PET-MAD-S 1.6+D3(BJ) (machine-learned potential) run on Ga3Al3Sb2PAs3 in Cm, no. 8, [100] axis strained uniaxially by -1.5% finished: energy relative to the unstrained structure = 1.759 meV per atom, longitudinal stress in uniaxial tension (+) or compression (−) = -1.536 GPa
TASK run on terbium gallium garnet (Tb3Ga5O12) finished: total magnetic moment per atom = 0.90 μB/atom
PET-OMat-S (machine-learned potential) run on SnSi7C2Ge6 in R3m, -1.6% biaxial strain in the (0001) plane finished: energy relative to the unstrained structure = 5.878 meV per atom, average in-plane normal stress (+ tensile, − compressive) = -3.043 GPa
AM05 run on Au2Al2C3 in R3m, no. 160 finished: volume = 13.3 Å³/atom
r2SCAN meta-GGA run on V6Ga2C in P4/mmm, no. 123 finished: bulk modulus = 197 GPa
HSE06 hybrid DFT run on GeSc4STe6 in P-3m1, no. 164 finished: theoretical minimum direct band gap = 1.300 eV
PBEsol+U+D3 run on AuBiO2 in P21/m finished: average electron effective mass = 0.26 m0
PBEsol+DMFT run on V2MoTe6 in C2/m, no. 12, [100] axis strained uniaxially by -0.75% finished: maximum long-time d-shell magnetic moment in the paramagnetic phase = 0.297 μB, instantaneous d-shell moment (maximum over sites) = 1.931 μB, quasiparticle mass enhancement = 1.238
HSE06 hybrid DFT run on Fe7InAl4 in P-3m1, no. 164 finished: volume = 13.7 Å³/atom
r2SCAN meta-GGA run on Hf6CoTe2 in P-62m, no. 189 finished: crystal density = 12.58 g/cm^3, average nearest-neighbor distance = 2.773 angstrom, cell length a = 7.683 angstrom, lattice constant c = 3.576 angstrom, average nearest-neighbor distance at the 9-coordinate Te site = 2.966 angstrom
DFT (PBEsol) run on Mg2La2Sb2N in I4/mmm, no. 139 (remark: without LO-TO splitting) finished: top zone-centre optical mode = 399 cm-1
MACE-MPA-0 (machine-learned potential) run on Pd3Ni4 in Immm, no. 71 finished: bulk modulus = 178 GPa
WC run on La4Ni8AgHgSb6 in I-42m, no. 121 (remark: doubtful: it includes the strain energy of another functional's geometry) finished: ΔE_f = -0.57 eV per atom
HSE06 hybrid DFT run on Sc3Ga in P63/mmc (remark: doubtful: it includes the strain energy of another functional's geometry) finished: ΔE_f = -0.36 eV per atom
DFT (PBEsol) run on RhPtAl2 in P4/mmm finished: C13 = 177.3 GPa, C33 = 266.1 GPa, C44 = 104.5 GPa, Poisson's ratio from the Hill-averaged bulk and shear moduli = 0.315, polycrystalline P-wave velocity = 5.549 km/s, S-wave velocity of the polycrystalline material = 2.886 km/s
DFT (PBEsol) run on AlB2-type BaGa2 in P6/mmm, no. 191 finished: volume = 27.8 Å³/atom